formula, symmetry, method, magnetic moment [μB/atom]
TiVS2Te2, P-6m2, r²SCAN+rVV10+SOC, 0.20